Relaxed structures from a DFT study of these cases:
- Si on N's site with added H near the interface of Si3N4 on the polar faces of GaN
- Si on N's site near the interface of Si3N4 on the polar faces of GaN

They can include metastable forms and reference structures, such as a clean host or a free molecule. Learned potentials proposed many of the starting structures, and made any amorphous part.

A periodic cell (Ga75H22N145Si51, charge +3, net moment 1 μB), relaxed in r2SCAN:
293
Lattice="11.4786 0 0 -0.4415 11.4701 0 -0.2932 -0.2245 23.9293" pbc="T T T"
H 7.213 10.351 0.008
N 10.157 1.232 0.433
N 0.026 6.625 0.537
N 9.177 4.393 0.664
N 6.118 4.979 0.744
N 6.986 1.964 0.786
N 3.834 2.713 0.828
N 0.76 3.557 0.822
N 2.164 8.862 0.802
N 10.53 9.636 0.772
N 4.3 11.094 0.78
N 1.684 0.435 0.855
N 3.053 5.771 0.872
N 8.291 7.352 0.919
N 5.247 8.082 0.865
N 7.408 10.417 0.996
Ga 8.729 2.493 1.229
Ga 0.389 1.681 1.343
Ga 1.78 7.04 1.326
Ga 10.123 7.837 1.315
Ga 9.221 10.979 1.291
Ga 6.52 0.28 1.445
Ga 3.381 0.904 1.443
Ga 5.686 3.17 1.386
Ga 2.574 4.07 1.447
Ga 10.939 4.855 1.382
Ga 7.834 5.544 1.416
Ga 4.76 6.266 1.387
Ga 0.837 10.175 1.358
Ga 6.979 8.629 1.51
Ga 3.909 9.342 1.479
N 0.353 1.731 3.323
N 8.787 2.499 3.257
N 10.958 4.799 3.299
N 7.855 5.518 3.335
N 1.708 7.095 3.314
N 10.094 7.834 3.309
N 0.809 10.122 3.342
N 9.213 10.941 3.284
N 6.528 0.196 3.401
N 3.471 0.945 3.394
N 5.645 3.25 3.35
N 2.568 4.003 3.391
N 4.809 6.318 3.362
N 6.976 8.627 3.422
N 3.896 9.366 3.403
Ga 7.005 1.994 3.943
Ga 9.201 4.26 3.947
Ga -0.027 6.559 3.9
Ga 8.29 7.313 3.894
Ga 10.521 9.65 3.906
Ga 1.684 0.452 3.964
Ga 10.086 1.245 3.97
Ga 3.897 2.731 4.007
Ga 0.806 3.494 3.967
Ga 6.082 5.015 3.982
Ga 3.026 5.803 3.958
Ga 5.214 8.086 4.033
Ga 2.113 8.864 4.002
Ga 7.452 10.429 3.985
Ga 4.34 11.157 4.044
N 0.009 6.446 5.84
N 8.201 7.266 5.831
N 1.721 0.487 5.946
N 10.093 1.289 5.945
N 7.005 1.984 5.926
N 0.841 3.472 5.932
N 9.209 4.295 5.922
N 6.063 5.004 5.933
N 3.019 5.805 5.934
N 10.581 9.888 5.886
N 3.901 2.745 5.962
N 5.215 8.097 5.977
N 2.11 8.875 5.969
N 7.467 10.413 5.956
N 4.344 11.155 5.994
Ga 9.96 7.329 6.39
Ga 7.796 5.482 6.535
Ga 6.555 0.207 6.594
Ga 3.469 0.981 6.612
Ga 0.397 1.721 6.619
Ga 8.745 2.517 6.578
Ga 5.657 3.222 6.579
Ga 2.59 4.021 6.588
Ga 11.009 4.682 6.57
Ga 4.774 6.301 6.582
Ga 1.72 7.08 6.573
Ga 6.984 8.633 6.553
H 10.36 9.139 6.554
Ga 3.889 9.372 6.601
Ga 0.89 10.221 6.636
Ga 9.172 11.035 6.62
N 8.746 2.535 8.535
N 5.662 3.222 8.535
N 11.012 4.725 8.533
N 7.83 5.523 8.483
N 4.807 6.292 8.54
N 1.775 7.085 8.528
Si 10.138 8.036 8.539
N 6.94 8.659 8.508
N 3.867 9.373 8.546
N 6.557 0.196 8.561
N 3.477 0.985 8.571
N 0.401 1.72 8.603
N 2.588 4.019 8.559
N 0.862 10.214 8.614
N 9.205 10.997 8.586
Ga 9.2 4.316 9.149
Ga 10.078 1.316 9.223
Ga 6.992 1.98 9.195
Ga 3.912 2.751 9.228
Ga 6.088 4.973 9.176
Ga 3.068 5.777 9.213
Ga 0.167 6.383 9.248
Ga 8.023 7.266 9.219
Ga 5.171 8.099 9.151
Ga 7.451 10.419 9.217
Ga 4.33 11.148 9.183
Ga 1.77 0.5 9.314
Ga 0.872 3.469 9.27
Ga 2.128 8.877 9.256
Ga 10.632 10.037 9.524
N 9.2 4.357 11.065
N 6.143 4.986 11.12
N -0.033 6.612 11.113
N 8.321 7.376 11.08
N 5.246 8.056 11.082
N 4.284 11.099 11.119
N 10.066 1.266 11.158
N 6.997 1.97 11.16
N 3.904 2.765 11.181
N 3.016 5.804 11.156
N 2.143 8.842 11.205
N 7.448 10.409 11.178
N 1.735 0.444 11.287
N 0.837 3.529 11.258
N 10.574 9.828 11.464
Ga 6.479 0.167 11.726
Ga 8.767 2.58 11.722
Ga 10.956 4.842 11.715
Ga 4.807 6.26 11.726
Ga 10.105 7.928 11.736
Ga 6.982 8.624 11.745
Ga 5.672 3.216 11.799
Ga 7.865 5.606 11.771
Ga 3.937 9.295 11.777
Ga 3.508 0.974 11.888
Ga 0.358 1.713 11.886
Ga 2.616 4.051 11.94
Ga 1.709 7.061 11.865
Ga 9.105 11.055 11.977
Ga 0.973 10.133 12.099
H 0.208 1.513 13.418
H 3.761 1.122 13.462
N 6.12 0 13.555
N 8.94 2.958 13.57
N 10.79 5.196 13.62
N 5.015 6.102 13.614
N 10.002 7.812 13.624
N 6.986 8.283 13.611
N 8.076 5.775 13.667
N 2.969 4.263 13.822
N 1.416 7.12 13.768
N 4.068 8.681 13.758
N 5.59 3.132 13.883
N 9.041 -0.004 13.959
N 1.59 9.812 13.987
H 6.564 3.378 14.102
H -0.024 4.53 14.052
Si 9.145 4.573 14.122
H 4.272 9.616 14.149
Si 8.408 7.424 14.168
Si 5.499 7.61 14.219
Si -0.215 6.836 14.284
Si 4.582 4.646 14.379
H 0.456 2.66 14.474
Si 2.4 8.331 14.513
H 9.342 10.973 14.518
Si 5.62 1.324 14.591
Si 6.97 11.171 14.636
Si 8.84 1.723 14.738
N 0.551 3.407 15.167
N 7.265 1.369 15.299
Si 2.166 3.921 15.296
Si 0.902 10.598 15.272
N 1.527 0.807 15.504
N 10.676 10.642 15.684
N 9.199 4.319 15.783
N 4.661 0.466 15.902
N 10.106 1.836 15.922
N 3.355 2.758 15.876
N 5.702 7.641 15.922
N 8.479 7.864 15.865
N 6.591 10.166 15.934
N -0.384 6.79 16.026
N 4.729 4.833 16.103
Si 10.617 3.457 16.2
N 2.814 8.037 16.189
Si -0.096 0.802 16.294
Si 3.027 1.172 16.276
H 9.036 5.105 16.399
N 1.961 5.266 16.41
Si 7.046 8.584 16.455
Si 9.81 7.585 16.912
Si 4.387 7.928 16.921
N 1.294 10.026 16.905
Si 5.277 10.864 16.928
Si 4.564 3.345 16.999
H 6.446 2.064 17.079
Si 3.458 5.4 17.214
Si 0.504 5.754 17.166
Si -0.359 10.194 17.308
N 4.253 9.58 17.537
N 11.087 4.21 17.631
Si 2.517 9.169 17.617
N 5.708 2.353 17.727
H 6.816 6.037 17.843
N 2.599 1.345 17.923
N -0.135 0.312 18.012
N 10.308 8.912 17.952
N 9.405 6.434 18.103
N 4.075 6.696 18.115
N 6.858 0.114 18.177
N 3.502 3.995 18.2
N 7.095 8.761 18.162
H 2.034 0.608 18.32
N 0.61 6.746 18.597
H 8.745 2.136 18.663
Si 7.933 5.979 18.799
Si 2.671 2.718 18.938
Si 7.377 10.356 18.888
N 9.65 2.2 19.124
Si 10.07 3.877 19.067
Si 5.917 1.261 19.16
N 8.365 4.417 19.341
N 2.114 8.844 19.343
Si 10.366 0.681 19.424
Si 10.577 6.503 19.384
N 8.984 10.668 19.507
Si 10.112 9.301 19.649
Si 6.509 8.124 19.724
Si 4.287 6.273 19.836
Si 1.615 7.262 19.94
N 4.983 -0.082 19.956
N 1.304 3.019 19.966
N 3.823 2.286 20.109
N 10.94 4.972 20.088
N 5.436 4.893 20.157
N 2.573 5.854 20.277
N 7.513 6.861 20.253
N 9.895 7.768 20.328
N 4.905 7.915 20.284
N 6.647 9.749 20.325
N 6.404 2.46 20.372
Si 7.124 4.018 20.433
N 2.145 0.308 20.497
Si 1.141 4.645 20.617
N -0.026 9.873 20.616
Si 1.723 10.055 20.59
Si 3.778 0.729 20.791
Si 4.899 3.357 20.75
Si 4.786 9.727 20.811
Si 1.132 1.583 21.05
N 10.993 0.922 21.135
H -0.39 10.682 21.139
N 0.686 7.356 21.549
Si 8.691 7.364 21.491
H 0.171 8.237 21.528
N 3.138 9.866 21.686
Si 7.264 10.09 21.923
N 8.363 0.28 22.14
N 7.359 4.296 22.166
N 0.784 4.823 22.327
N 8.207 8.739 22.338
N 4.507 3.635 22.402
N 9.545 6.016 22.362
N 5.533 10.139 22.412
H 7.559 0.826 22.475
N 4.078 0.933 22.468
Si 9.802 1.252 22.486
N 1.674 2.285 22.534
N 10.122 3.027 22.504
H 5.489 6.121 22.547
Si -0.169 6.224 22.642
Si 8.965 4.382 22.82
Si 5.779 4.722 22.923
Si 3.426 2.399 23.034
Si 0.379 3.34 23.029
Si 4.054 10.824 22.958
H 1.941 8.649 23.71
H 10.159 9.393 23.68
H 7.948 7.289 23.836
H 4.98 7.916 23.774

A periodic cell (Ga75H22N145Si51, charge +4), relaxed in r2SCAN:
293
Lattice="11.4786 0 0 -0.4415 11.4701 0 -0.2932 -0.2245 23.9293" pbc="T T T"
H 7.177 10.32 0.004
N 10.153 1.225 0.424
N 0.024 6.611 0.522
N 9.177 4.384 0.668
N 6.121 4.965 0.745
N 6.986 1.954 0.786
N 3.836 2.704 0.823
N 0.758 3.551 0.82
N 2.158 8.851 0.829
N 10.534 9.624 0.792
N 4.301 11.088 0.77
N 1.677 0.418 0.924
N 3.059 5.749 0.862
N 8.282 7.334 0.902
N 5.255 8.063 0.852
N 7.398 10.4 0.987
Ga 8.727 2.486 1.236
Ga 0.374 1.683 1.337
Ga 1.777 7.009 1.303
Ga 10.112 7.809 1.286
Ga 9.206 10.973 1.264
Ga 6.523 0.271 1.446
Ga 3.395 0.898 1.433
Ga 5.688 3.159 1.392
Ga 10.937 4.846 1.39
Ga 7.834 5.532 1.426
Ga 4.764 6.251 1.385
Ga 3.93 9.332 1.448
Ga 0.832 10.161 1.387
Ga 2.573 4.051 1.45
Ga 6.984 8.612 1.514
N 0.327 1.748 3.315
N 8.788 2.485 3.263
N 10.956 4.799 3.308
N 7.859 5.51 3.344
N 1.704 7.044 3.287
N 10.085 7.8 3.269
N 9.191 10.938 3.262
N 6.526 0.188 3.4
N 3.493 0.945 3.384
N 5.649 3.243 3.355
N 2.565 3.98 3.393
N 4.809 6.304 3.357
N 6.986 8.611 3.424
N 3.928 9.358 3.37
N 0.803 10.103 3.459
Ga 10.44 9.609 3.84
Ga 1.694 0.521 3.881
Ga -0.036 6.555 3.92
Ga 8.294 7.295 3.924
Ga 2.188 8.78 3.915
Ga 10.077 1.226 3.984
Ga 7.007 1.986 3.951
Ga 3.908 2.726 4.02
Ga 0.796 3.501 3.985
Ga 9.201 4.246 3.959
Ga 6.09 5.007 3.994
Ga 3.034 5.772 3.96
Ga 5.228 8.068 4.031
Ga 7.437 10.419 3.993
Ga 4.344 11.148 4.046
N 1.692 0.471 5.911
N 7.008 1.976 5.928
N 0.818 3.48 5.947
N 9.216 4.264 5.922
N 6.096 5.012 5.939
N 3.026 5.785 5.929
N -0.023 6.52 5.871
N 8.266 7.302 5.867
N 2.164 8.82 5.898
N 10.473 9.594 5.893
Ga 0.817 10.118 5.904
N 10.099 1.201 5.959
N 3.897 2.724 5.973
N 5.208 8.089 5.97
N 7.461 10.405 5.96
N 4.338 11.15 5.995
Ga 10.061 7.737 6.302
Ga 7.857 5.518 6.529
Ga 6.978 8.623 6.547
Ga 6.559 0.204 6.599
Ga 3.452 0.955 6.624
Ga 0.378 1.715 6.629
Ga 8.76 2.483 6.579
Ga 5.668 3.227 6.579
Ga 2.583 4.008 6.592
Ga 10.986 4.75 6.558
Ga 4.786 6.291 6.581
Ga 1.726 7.058 6.563
Ga 3.895 9.373 6.607
Ga 9.208 10.91 6.63
H 0.611 10.331 7.948
N 8.76 2.533 8.535
N 5.67 3.233 8.534
N 11.017 4.764 8.525
N 7.84 5.536 8.476
N 4.818 6.3 8.536
N 1.83 7.103 8.517
N 6.886 8.686 8.502
N 3.848 9.394 8.547
N 6.552 0.209 8.566
N 3.467 0.998 8.583
N 0.406 1.731 8.615
N 2.591 4.027 8.561
Si 10.12 8.073 8.632
N 9.221 10.969 8.603
N 0.848 10.265 8.931
Ga 9.206 4.328 9.135
Ga 10.082 1.306 9.227
Ga 6.999 1.991 9.193
Ga 3.924 2.768 9.227
Ga 6.105 4.988 9.164
Ga 3.091 5.779 9.211
Ga 0.209 6.424 9.191
Ga 8.009 7.307 9.155
Ga 5.154 8.112 9.153
Ga 7.441 10.426 9.218
Ga 4.326 11.164 9.192
Ga 0.866 3.497 9.263
Ga 2.155 8.867 9.3
Ga 1.787 0.59 9.416
Ga 10.559 10.018 9.695
N 8.336 7.397 11.045
N 9.203 4.368 11.053
N 6.147 5.008 11.109
N -0.043 6.654 11.072
N 5.242 8.074 11.085
N 4.281 11.119 11.13
N 10.069 1.273 11.164
N 6.999 1.984 11.159
N 3.912 2.788 11.186
N 3.014 5.822 11.153
N 2.149 8.863 11.239
N 7.455 10.424 11.183
N 0.836 3.553 11.253
N 1.752 0.496 11.377
N 10.564 9.864 11.602
Ga 6.485 0.181 11.726
Ga 8.77 2.593 11.716
Ga 10.954 4.872 11.686
Ga 7.873 5.624 11.744
Ga 4.81 6.275 11.723
Ga 6.986 8.636 11.734
Ga 5.685 3.242 11.797
Ga 10.101 7.952 11.762
Ga 3.947 9.315 11.8
Ga 3.538 1.011 11.917
Ga 0.343 1.753 11.921
Ga 2.615 4.071 11.939
Ga 1.709 7.078 11.862
Ga 9.088 11.088 12.034
Ga 0.984 10.163 12.148
H 0.149 1.565 13.445
H 3.877 1.183 13.5
N 6.119 -0.008 13.551
N 8.934 2.966 13.566
N 10.8 5.201 13.6
N 8.082 5.783 13.645
N 5.015 6.111 13.612
N 10.004 7.802 13.641
N 6.992 8.284 13.602
N 2.966 4.276 13.819
N 1.417 7.127 13.767
N 4.074 8.69 13.771
N 5.594 3.154 13.872
N 9.03 0.014 13.984
H -0.014 4.528 14.022
N 1.607 9.823 14.01
H 6.565 3.393 14.106
Si 9.151 4.58 14.105
Si 8.407 7.425 14.169
Si 5.503 7.615 14.216
H 4.279 9.621 14.168
Si -0.209 6.832 14.29
Si 4.582 4.653 14.373
H 0.451 2.668 14.478
Si 2.406 8.337 14.514
H 9.331 10.989 14.54
Si 5.579 1.328 14.559
Si 6.957 11.19 14.646
Si 8.82 1.742 14.746
N 0.551 3.416 15.17
N 7.237 1.385 15.292
Si 2.169 3.921 15.292
Si 0.898 10.6 15.286
N 1.516 0.811 15.505
N 10.67 10.643 15.69
N 9.206 4.339 15.769
N 4.651 0.458 15.904
N 10.094 1.847 15.928
N 3.358 2.75 15.863
N 5.703 7.643 15.921
N 8.478 7.862 15.866
N 6.586 10.169 15.934
N -0.378 6.788 16.031
N 4.728 4.83 16.1
Si 10.614 3.466 16.197
N 2.815 8.034 16.195
Si -0.109 0.807 16.294
Si 3.017 1.172 16.277
H 9.035 5.123 16.386
N 1.967 5.265 16.42
Si 7.046 8.587 16.454
Si 9.811 7.586 16.912
Si 4.391 7.922 16.925
N 1.288 10.026 16.916
Si 5.274 10.868 16.924
Si 4.555 3.338 16.986
H 6.44 2.055 17.072
Si 3.467 5.397 17.217
Si 0.503 5.751 17.172
Si -0.367 10.198 17.314
N 4.245 9.579 17.533
N 11.082 4.212 17.633
Si 2.509 9.165 17.625
N 5.692 2.332 17.718
H 6.816 6.035 17.838
N 2.59 1.344 17.922
N -0.142 0.316 18.013
N 10.306 8.911 17.956
N 9.406 6.436 18.103
N 4.081 6.694 18.118
N 6.854 0.108 18.177
N 3.507 3.992 18.2
N 7.089 8.759 18.161
H 2.013 0.614 18.316
N 0.61 6.743 18.605
H 8.74 2.138 18.666
Si 7.933 5.981 18.795
Si 2.672 2.715 18.935
Si 7.376 10.353 18.888
N 9.644 2.2 19.13
Si 10.067 3.876 19.066
Si 5.91 1.252 19.156
N 8.367 4.421 19.343
N 2.115 8.838 19.348
Si 10.361 0.681 19.424
Si 10.573 6.507 19.386
N 8.981 10.667 19.51
Si 6.508 8.122 19.723
Si 10.109 9.299 19.653
Si 4.287 6.272 19.838
N 4.982 -0.09 19.955
N 1.31 3.016 19.968
Si 1.616 7.258 19.95
N 3.83 2.278 20.099
N 10.948 4.973 20.086
N 5.438 4.892 20.158
N 2.576 5.85 20.279
N 7.51 6.858 20.251
N 9.893 7.768 20.331
N 4.903 7.913 20.285
N 6.647 9.745 20.325
N 6.403 2.465 20.352
Si 7.125 4.024 20.432
N 2.144 0.304 20.495
Si 1.151 4.643 20.615
N -0.028 9.871 20.619
Si 1.72 10.052 20.592
Si 4.896 3.357 20.745
Si 3.776 0.724 20.787
Si 4.786 9.718 20.812
Si 1.131 1.579 21.048
N 10.991 0.919 21.133
H -0.391 10.682 21.14
Si 8.689 7.361 21.489
H 0.169 8.232 21.53
N 0.689 7.353 21.553
N 3.137 9.861 21.686
Si 7.265 10.089 21.92
N 8.359 0.281 22.139
N 7.359 4.284 22.166
N 0.787 4.816 22.322
N 8.205 8.736 22.338
N 4.508 3.629 22.398
N 9.543 6.006 22.354
N 5.534 10.137 22.409
H 7.561 0.817 22.501
N 4.078 0.93 22.462
Si 9.8 1.251 22.48
N 1.671 2.273 22.537
N 10.122 3.023 22.501
H 5.493 6.111 22.55
Si -0.171 6.214 22.633
Si 8.964 4.375 22.822
Si 5.781 4.711 22.926
Si 3.426 2.395 23.031
Si 0.379 3.334 23.026
Si 4.056 10.822 22.951
H 1.906 8.66 23.734
H 10.206 9.398 23.696
H 7.919 7.263 23.821
H 5.002 7.887 23.76

A periodic cell (Ga75H22N145Si51, charge +2, net moment 2 μB), relaxed in r2SCAN:
293
Lattice="11.4786 0 0 -0.4415 11.4701 0 -0.2932 -0.2245 23.9293" pbc="T T T"
N 10.154 1.235 0.417
N 0.029 6.617 0.521
N 9.179 4.393 0.668
N 6.122 4.974 0.747
N 6.987 1.964 0.796
N 3.837 2.712 0.825
N 0.76 3.561 0.819
N 3.065 5.756 0.834
N 2.162 8.855 0.819
N 10.535 9.634 0.775
N 4.304 11.093 0.77
N 1.679 0.429 0.914
N 8.282 7.343 0.893
N 5.254 8.067 0.854
N 7.391 10.407 0.973
Ga 8.73 2.498 1.229
Ga 9.199 10.983 1.239
Ga 0.377 1.692 1.326
Ga 1.79 7.007 1.294
Ga 10.116 7.815 1.269
Ga 6.521 0.279 1.444
Ga 3.395 0.907 1.423
Ga 5.685 3.172 1.389
Ga 2.578 4.074 1.443
Ga 10.941 4.859 1.385
Ga 7.834 5.542 1.42
Ga 4.752 6.253 1.385
Ga 3.929 9.337 1.446
Ga 0.838 10.169 1.368
Ga 6.984 8.618 1.506
N 10.086 7.814 3.248
N 9.183 10.959 3.231
N 0.327 1.759 3.309
N 8.787 2.499 3.262
N 10.956 4.811 3.306
N 7.86 5.521 3.341
N 1.703 7.055 3.286
N 6.526 0.196 3.401
N 3.498 0.955 3.379
N 5.649 3.255 3.357
N 2.565 3.989 3.393
N 4.811 6.314 3.365
N 6.988 8.622 3.417
N 3.93 9.364 3.371
N 0.816 10.113 3.43
Ga 10.441 9.634 3.806
Ga 1.696 0.529 3.861
Ga 7.007 1.996 3.947
Ga -0.04 6.572 3.919
Ga 8.302 7.308 3.919
Ga 2.185 8.788 3.91
Ga 10.076 1.236 3.973
Ga 3.906 2.737 4.017
Ga 0.796 3.513 3.982
Ga 9.202 4.259 3.957
Ga 6.092 5.019 3.996
Ga 3.031 5.784 3.958
Ga 5.233 8.075 4.033
Ga 7.442 10.427 3.985
Ga 4.344 11.155 4.043
N 10.464 9.646 5.796
N 1.695 0.487 5.898
N 7.006 1.98 5.927
N 0.811 3.494 5.946
N 9.213 4.273 5.922
N 6.098 5.021 5.943
N 3.018 5.798 5.934
N -0.038 6.538 5.864
N 8.273 7.313 5.854
N 2.154 8.832 5.9
Ga 0.805 10.136 5.878
N 10.095 1.215 5.951
N 3.896 2.733 5.972
N 5.212 8.097 5.976
N 7.461 10.409 5.955
N 4.337 11.153 5.994
Ga 10.066 7.808 6.302
Ga 7.863 5.536 6.53
Ga 6.992 8.621 6.548
Ga 6.561 0.204 6.598
Ga 3.45 0.96 6.62
Ga 0.374 1.724 6.622
Ga 8.759 2.491 6.578
Ga 5.668 3.234 6.579
Ga 2.578 4.016 6.592
Ga 10.981 4.771 6.562
Ga 4.781 6.297 6.581
Ga 1.703 7.066 6.566
Ga 3.89 9.375 6.607
Ga 9.216 10.915 6.619
H 0.645 10.289 7.936
N 8.754 2.529 8.535
N 5.665 3.225 8.533
N 11.013 4.734 8.53
N 7.832 5.52 8.479
N 4.806 6.298 8.539
N 1.774 7.098 8.526
N 6.935 8.66 8.509
N 3.856 9.377 8.55
N 6.551 0.196 8.565
N 3.466 0.99 8.579
N 0.406 1.721 8.609
N 2.587 4.024 8.562
Si 10.139 8.049 8.581
N 9.218 10.985 8.596
N 0.857 10.25 8.926
Ga 9.203 4.317 9.143
Ga 10.079 1.301 9.224
Ga 6.996 1.983 9.195
Ga 3.918 2.762 9.228
Ga 6.096 4.98 9.168
Ga 3.067 5.784 9.213
Ga 0.156 6.391 9.245
Ga 8.036 7.262 9.203
Ga 5.176 8.104 9.154
Ga 7.452 10.42 9.218
Ga 4.323 11.154 9.194
Ga 0.862 3.484 9.265
Ga 2.154 8.851 9.309
Ga 1.781 0.575 9.407
Ga 10.549 9.988 9.656
N 9.203 4.361 11.062
N 6.146 4.997 11.112
N -0.028 6.624 11.119
N 8.328 7.383 11.076
N 5.246 8.068 11.086
N 4.28 11.109 11.13
N 10.067 1.266 11.164
N 6.997 1.976 11.159
N 3.909 2.776 11.182
N 3.016 5.814 11.152
N 2.151 8.848 11.245
N 7.452 10.416 11.184
N 0.835 3.536 11.256
N 1.747 0.48 11.366
N 10.562 9.846 11.578
Ga 6.483 0.174 11.733
Ga 8.768 2.585 11.722
Ga 10.957 4.852 11.716
Ga 4.809 6.267 11.727
Ga 6.988 8.626 11.747
Ga 5.678 3.231 11.804
Ga 7.868 5.612 11.768
Ga 10.105 7.931 11.763
Ga 3.946 9.304 11.807
Ga 3.53 1 11.919
Ga 0.344 1.737 11.919
Ga 2.614 4.063 11.949
Ga 1.712 7.061 11.885
Ga 9.093 11.073 12.027
Ga 0.978 10.146 12.145
H 0.151 1.539 13.443
H 3.843 1.165 13.495
N 6.115 -0.002 13.557
N 8.936 2.959 13.571
N 10.798 5.19 13.624
N 5.018 6.107 13.612
N 10.003 7.797 13.645
N 6.991 8.278 13.612
N 8.079 5.772 13.665
N 2.956 4.28 13.811
N 1.413 7.131 13.78
N 4.075 8.685 13.774
N 5.589 3.147 13.868
N 9.028 0.006 13.983
N 1.609 9.822 14.01
H 6.558 3.391 14.105
H -0.017 4.52 14.055
Si 9.149 4.572 14.123
Si 8.408 7.418 14.177
Si 5.504 7.607 14.223
H 4.279 9.614 14.175
Si -0.21 6.83 14.299
Si 4.564 4.651 14.371
H 0.455 2.65 14.484
Si 2.403 8.332 14.528
H 9.329 10.982 14.541
Si 5.575 1.327 14.583
Si 6.953 11.186 14.652
Si 8.822 1.735 14.752
N 0.558 3.399 15.172
N 7.241 1.382 15.298
Si 2.183 3.903 15.286
Si 0.906 10.6 15.291
N 1.521 0.809 15.511
N 10.677 10.638 15.691
N 3.381 2.731 15.848
N 9.204 4.318 15.783
N 4.652 0.442 15.911
N 10.099 1.836 15.928
N 5.702 7.641 15.926
N 8.478 7.861 15.871
N 6.588 10.167 15.939
N -0.381 6.784 16.035
N 4.719 4.829 16.096
Si 10.623 3.455 16.202
N 2.814 8.035 16.201
Si -0.101 0.801 16.298
Si 3.024 1.172 16.289
H 9.039 5.101 16.404
N 1.962 5.255 16.407
Si 7.046 8.584 16.46
Si 9.811 7.581 16.918
Si 4.388 7.921 16.93
N 1.296 10.028 16.921
Si 5.272 10.858 16.938
Si 4.549 3.335 16.991
H 6.43 2.052 17.071
Si 3.457 5.389 17.215
Si 0.512 5.746 17.172
Si -0.361 10.192 17.318
N 11.087 4.205 17.634
Si 2.519 9.165 17.629
N 4.256 9.57 17.552
N 5.701 2.348 17.726
H 6.816 6.037 17.845
N 2.591 1.346 17.931
N -0.141 0.312 18.014
N 10.309 8.909 17.956
N 9.402 6.426 18.099
N 4.077 6.688 18.117
N 6.862 0.111 18.18
N 3.502 3.993 18.202
N 7.094 8.758 18.165
H 2.047 0.605 18.345
N 0.613 6.742 18.602
H 8.738 2.138 18.67
Si 7.93 5.983 18.804
Si 2.674 2.724 18.937
Si 7.379 10.352 18.89
N 9.644 2.199 19.128
Si 10.066 3.879 19.068
Si 5.921 1.263 19.157
N 8.361 4.417 19.343
Si 10.361 0.678 19.422
Si 10.572 6.504 19.382
N 2.116 8.84 19.353
N 8.985 10.663 19.513
Si 6.507 8.115 19.729
Si 10.116 9.289 19.661
Si 4.285 6.267 19.838
N 4.982 -0.079 19.956
N 1.301 3.018 19.966
Si 1.615 7.259 19.952
N 3.815 2.289 20.119
N 10.935 4.972 20.089
N 5.436 4.891 20.172
N 2.573 5.849 20.279
N 7.502 6.851 20.257
N 9.906 7.762 20.328
N 4.9 7.914 20.286
N 6.645 9.744 20.325
N 6.404 2.461 20.374
Si 7.117 4.026 20.434
N 2.146 0.307 20.506
Si 1.137 4.645 20.609
N -0.023 9.878 20.619
Si 1.722 10.054 20.595
Si 4.899 3.356 20.749
Si 3.778 0.731 20.79
Si 4.787 9.724 20.807
Si 1.134 1.586 21.047
N 10.992 0.928 21.132
H -0.381 10.698 21.125
Si 8.697 7.367 21.472
H 0.172 8.227 21.528
N 0.712 7.361 21.569
N 3.142 9.866 21.689
Si 7.271 10.088 21.917
N 8.363 0.284 22.132
N 7.36 4.293 22.171
N 0.786 4.82 22.319
N 8.216 8.742 22.331
H 7.555 0.832 22.449
N 4.511 3.634 22.405
N 9.545 6.017 22.361
N 5.539 10.141 22.411
N 4.078 0.935 22.469
Si 9.8 1.262 22.47
N 1.671 2.28 22.538
N 10.121 3.032 22.503
H 5.494 6.123 22.557
Si -0.164 6.222 22.624
Si 8.967 4.388 22.818
Si 5.781 4.72 22.922
Si 4.058 10.826 22.946
Si 3.427 2.404 23.029
Si 0.38 3.343 23.023
H 1.917 8.654 23.724
H 10.202 9.403 23.679
H 7.919 7.272 23.811
H 4.996 7.887 23.762
H 6.85 10.105 23.924
